crystal & symmetry & functional & electronic DOS at the Fermi energy [per eV per atom] \\
\hline
CeNi2Al5 & No. 71 & DFT-r2SCAN & 0.38 \\
LiCo6P4 & No. 187 & DFT-r2SCAN & 0.34 \\
YbNiSi2 & Cmcm & DFT-r2SCAN & 0.59 \\
SrRuAs2 & No. 129 & DFT-r2SCAN & 0.40 \\
CrNi2Ir2 & No. 71 & DFT-r2SCAN & 1.18 \\
ZrAu5 & No. 12 & DFT-r2SCAN & 0.43 \\
ZrPtSi2 & Cmcm & DFT-r2SCAN & 0.16 \\
SrFeRhSi2 & I-4m2 & DFT-r2SCAN & 0.39 \\